Simulation summary

Compound & Space group & System & Theory & Remark & Result \\
\hline
SrMg$_2$Ag & Cmcm, #63 & (001) facet, d$_{slab}$ = 16.9 Å & DFT-PBEsol & - & WF 3.33 eV \\
SrScCuSSe$_2$ & Cmcm, #63 & - & DFT-PBEsol & without LO-TO splitting & highest Γ-point phonon frequency 281 1/cm \\
CoCu2Al2 & I4mm & - & DFT-PBEsol & without LO-TO splitting & highest Γ-point phonon frequency 334 1/cm \\
tetragonal YNbO$_4$ & - & (001) facet, d$_{slab}$ = 8.2 Å & DFT-PBEsol & - & ionization energy 7.28 eV \\